r²SCAN+U run on Ca2Fe3O7 [R3m] finished: volume = 16.0 Å³/atom
a learned potential, on a structure that the potential relaxed and DFT didn't run on Ni5Pd5CuSn [P4mm] finished: volume by a learned potential, on a structure that it relaxed and DFT didn't = 13.08 Å³ per atom, formation energy by a learned potential, on a structure that it relaxed and DFT didn't = -0.166 eV per atom, energy above rivals by a learned potential, on a structure that it relaxed and DFT didn't = 62 meV per atom
DFT (r2SCAN) run on GdZrIr4 [F-43m] finished: shear modulus = 107 GPa, Young's modulus = 279 GPa
DFT (r2SCAN) run on Sr2Mn3Bi2O2 [I4/mmm] finished: density = 7.00 g/cm³, energy above competing phases = 4 meV/atom, cohesive energy = 3.98 eV/atom, states at Fermi level = 0.18 per eV per atom